With RPBE//rev-vdW-DF2, we obtain for N2H4* → NH2NH* + H* on Rh(111) already carrying 11.9 × 10¹⁴ F adatoms/cm² (simulation cell of 1.01 nm² in the surface plane) (remark: not checked against measurements) a reaction energy (each species adsorbed separately) of 1.09 eV. With rev-vdW-DF2, we obtain for breakdown of CCHCHCHCO already adsorbed on iridium (100) into CHCHCHC* and CO* (remark: not checked against measurements) a reaction energy (each species adsorbed separately) of -1.02 eV. Calculations on the reaction Si-O + HBr → Si-Br + H-O of one molecule with one Si-O bond in amorphous HfSiO4 (at one 1.6 Å bond picked as typical, with the attacked Si bonded to 4 O, and the leaving O to 2 Si at an angle of 131° to the bond) with PBE0-D3(BJ) on r²SCAN+rVV10 geometries (remark: the same calculation in r2SCAN+rVV10 missed its lab check on reaction energies; a learned potential made the glass; the search is unsure in glasses with a metal; the molecule splits at another bond first; the attacked bond doesn't fully break) yield a reaction energy (from the free gas and the empty glass, negative if favourable) of 1.52 eV. With rev-vdW-DF2, we obtain for the Al(C2H5)2* + CuI* → Al(C2H5)2I* + Cu* step on the (101) facet of θ-phase CuAl2 with Al/Cu termination (remark: this method puts whole depositions too far uphill; a bond is so stretched that an adsorbate may be little more than its pieces) a reaction energy (each species adsorbed separately) of -0.19 eV.